At the Boltzmann equation in r2SCAN level, HfMoN2 in P-6m2 (temperature: 300) shows a ⟨Γ/ω⟩ (phonon BTE, r2SCAN, 300 K) of 0.36 % and an off-diagonal share of the lattice thermal conductivity at 300 K from r2SCAN Boltzmann transport of 0.06 %.
At the Boltzmann equation in r2SCAN level, CuGeAsTe in Pca21 (temperature: 300) shows a ⟨Γ/ω⟩ (phonon BTE, r2SCAN, 300 K) of 1.06 % and an off-diagonal share of the lattice thermal conductivity at 300 K from r2SCAN Boltzmann transport of 1.44 %.
At the Boltzmann equation in r2SCAN level, Ga4Cr2O9 in P-3c1 (temperature: 300) shows a ⟨Γ/ω⟩ (phonon BTE, r2SCAN, 300 K) of 1.44 % and an off-diagonal share of the lattice thermal conductivity at 300 K from r2SCAN Boltzmann transport of 4.61 %.
At the Boltzmann equation in r2SCAN+rVV10 level, Cs2Te3 in Cmc2_1 shows a ⟨Γ/ω⟩ (phonon BTE, r2SCAN, 300 K) of 3.93 %.
At the Boltzmann equation in r2SCAN level, Sr2F5 in R3m (temperature: 300) shows a ⟨Γ/ω⟩ (phonon BTE, r2SCAN, 300 K) of 21.35 %.
At the Boltzmann equation in r2SCAN+rVV10 level, Ge3Te4 in R-3m shows a ⟨Γ/ω⟩ (phonon BTE, r2SCAN, 300 K) of 2.59 %.
At the Boltzmann equation in r2SCAN+rVV10 level, TlCuPSe3 in P2_1/c shows a ⟨Γ/ω⟩ (phonon BTE, r2SCAN, 300 K) of 10.38 %.
According to Boltzmann equation in r2SCAN, Na4CuO3 in Cc (temperature: 300) has a ⟨Γ/ω⟩ (phonon BTE, r2SCAN, 300 K) of 7.03 % and an off-diagonal share of the lattice thermal conductivity at 300 K from r2SCAN Boltzmann transport of 50.23 %.
At the Boltzmann equation in r2SCAN+rVV10 level, Y4AuTe3 in Pm-3m (temperature: 300) shows a ⟨Γ/ω⟩ (phonon BTE, r2SCAN, 300 K) of 1.73 % and an off-diagonal share of the lattice thermal conductivity at 300 K from r2SCAN Boltzmann transport of 7.18 %.
According to Boltzmann equation in r2SCAN, Ge2N3H in Cmc2_1 has a ⟨Γ/ω⟩ (phonon BTE, r2SCAN, 300 K) of 10.32 %.
According to Boltzmann equation in r2SCAN+rVV10, MnGe2Se4 in R-3m has a ⟨Γ/ω⟩ (phonon BTE, r2SCAN, 300 K) of 1.37 %.
At the Boltzmann equation in r2SCAN+rVV10 level, Hg2ZnSe3 in Imm2 (temperature: 300) shows a ⟨Γ/ω⟩ (phonon BTE, r2SCAN, 300 K) of 7.24 % and an off-diagonal share of the lattice thermal conductivity at 300 K from r2SCAN Boltzmann transport of 15.24 %.
According to Boltzmann equation in r2SCAN+rVV10, SiSe in Cmc21 has a ⟨Γ/ω⟩ (phonon BTE, r2SCAN, 300 K) of 1.32 %.
According to Boltzmann equation in r2SCAN+rVV10, LiVCl4 in P2/c (temperature: 300) has a ⟨Γ/ω⟩ (phonon BTE, r2SCAN, 300 K) of 5.04 % and an off-diagonal share of the lattice thermal conductivity at 300 K from r2SCAN Boltzmann transport of 9.44 %.
According to Boltzmann equation in r2SCAN, Y4NiMnCr2O12 in P-1 (temperature: 300) has a ⟨Γ/ω⟩ (phonon BTE, r2SCAN, 300 K) of 1.50 % and an off-diagonal share of the lattice thermal conductivity at 300 K from r2SCAN Boltzmann transport of 5.31 %.
According to Boltzmann equation in r2SCAN+rVV10, SbSe in P-3m1 has a ⟨Γ/ω⟩ (phonon BTE, r2SCAN, 300 K) of 10.17 %.
At the Boltzmann equation in r2SCAN level, Ra3CdO4 in R-3c shows a ⟨Γ/ω⟩ (phonon BTE, r2SCAN, 300 K) of 9.60 %.
At the Boltzmann equation in r2SCAN level, Li5AlO4 (pentalithium aluminate) in Pbca (temperature: 300) shows a ⟨Γ/ω⟩ (phonon BTE, r2SCAN, 300 K) of 1.88 % and an off-diagonal share of the lattice thermal conductivity at 300 K from r2SCAN Boltzmann transport of 12.31 %.
According to Boltzmann equation in r2SCAN, KCu2NbSe4 in Ama2 has a ⟨Γ/ω⟩ (phonon BTE, r2SCAN, 300 K) of 13.06 %.
According to Boltzmann equation in r2SCAN, MgHg3Te4 in P-43m has a ⟨Γ/ω⟩ (phonon BTE, r2SCAN, 300 K) of 9.95 %.
According to Boltzmann equation in r2SCAN, SnVO4 in I4_1md (temperature: 300) has a ⟨Γ/ω⟩ (phonon BTE, r2SCAN, 300 K) of 7.38 % and an off-diagonal share of the lattice thermal conductivity at 300 K from r2SCAN Boltzmann transport of 30.11 %.